{"formula": "regular Ge-Ge bond with an added N atom near the GeO2/Ge(001) interface", "case": "located in Ge, interface 1 at a distance of 1.1 Å", "xc": "HISS", "remark": "one site in one model; the defect moves or rebonds away from this site; includes a wider rearrangement of the stack; not checked against measurements", "ΔE_pass (molecular N2 reference, EF at Ge midgap, negative if exothermic) [eV]": 1.59, "ΔE_pass (from NH3, 3/2 H2 released, EF at Ge midgap, negative if exothermic) [eV]": 2.82}
{"formula": "oxygen vacancy with incorporated nitrogen near the interface between amorphous Al2O3 and the amorphous InGaZnO4 beneath it", "case": "depth in a-Al2O3 = 5.1 Å, relative to interface 2", "xc": "HISS", "remark": "one site in one model; includes a wider rearrangement of the stack; a lower structure may be missing; the defect moves or rebonds away from this site; a nearby site is lower; a lower state of another sort isn't counted; an unsure charge correction; not checked against measurements", "passivation reaction energy at the midgap Fermi level of amorphous InGaZnO4, chemical potential set by N2 molecules (negative if exothermic) [eV]": 1.03, "DFT reaction energy of NH3 passivation with 3/2 H2 by-product, EF at mid-gap in amorphous InGaZnO4 (negative values exothermic) [eV]": 2.26}